We ran DFT (PBE) on a sheet of Zr2SnPtSe8 (remark: doubtful: it includes the strain energy of another functional's geometry) and found that its mixing energy relative to isostructural ZrSnSe4 and ZrPtSe4 sheets is -1.249 meV/atom.